RPBE run on Ni4FeRu3 [R-3m], at 7.5 GPa finished: total magnetic moment per atom = 0.56 Bohr magnetons per atom
DFT (LDA) run on CrCoAs [P4/nmm] finished: total magnetic moment per atom = 0.62 Bohr magnetons per atom